Simulation summary

amorphous Si4O5N2, Si on O's site
functional: HSE06 hybrid DFT
remark: this method failed its lab check in oxides; a learned potential made the glass; HSE06 spreads holes too much in silica
σ of ε(0/-1) − E_VBM over sites: 0.31 eV
σ of ε(-1/-2) − E_VBM over sites: 0.53 eV
σ of ε(+2/0) − E_VBM over sites: 0.51 eV
σ of ε(0/-2) − E_VBM over sites: 0.35 eV